DFT results

Within rev-vdW-DF2, CH2CHCCH(ads) on Ir(100) is found to have a shortest C–Ir bond length between adsorbate and surface of 2.04 Å, a d_C–H of the adsorbed species of 1.10 Å and a longest intra-adsorbate C-C bond length of 1.49 Å.